Calculated properties

B diffusing outward at the Mo(111) surface, 1.9 B atoms/nm², from the lowest-energy site at a depth of 2.15–4.3 Å to the lowest-energy site within 2.15 Å below the surface
functional: BEEF-vdW + harmonic transition-state theory on rescaled rev-vdW-DF2 geometries and vibrations
remark: not checked against measurements
log₁₀ k (T = 200 °C, k in s⁻¹): -2.6
log₁₀ k (T = 300 °C, k in s⁻¹): 0.2
log₁₀ k (T = 400 °C, k in s⁻¹): 2.1

InGaZnO₄ (amorphous), reaction Zn-O + H2 → Zn-H + H-O of one molecule with one Zn-O bond, for cleavage of one typical Zn–O bond of length 2.05 Å, Zn center bound to 5 O, departing O bound to 2 In and 2 Zn, angles at O of 94°, 101° and 118° to the bond
functional: transition-state theory on r2SCAN+rVV10
remark: not checked against measurements; a learned potential made the glass; the search is unsure in glasses with a metal; reducing the cations instead may be far more favourable; rough, as the saddle's unstable mode wasn't resolved; no tunnelling or back reaction
log10 of the first-order rate constant in s⁻¹ at 400 °C for a molecule adjacent to the bond: 9.6
log₁₀ of the pseudo-first-order rate constant per bond in s⁻¹, in equilibrium with gas at 1 bar and 400 °C: -6.7
log10 of the first-order rate constant in s⁻¹ at 900 °C for a molecule adjacent to the bond: 10.9
log₁₀ of the pseudo-first-order rate constant per bond in s⁻¹, in equilibrium with gas at 1 bar and 900 °C: -1.1